Formula	Case	Theory	Mean Li-O bond length [Å]	Mean Na-O bond length [Å]	Mean d(Li···Li), bridged [Å]	Mean bridged Li-Na distance [Å]	Mean d(Na···Na), bridged [Å]	Shortest nonbonded H...H distance between molecules [Å]
solid Li4Na4(OtBu)8	crystal of discrete molecules, P21, 4 f.u. per primitive cell	rev-vdW-DF2	1.885	2.422	2.441	2.784	3.262	2.14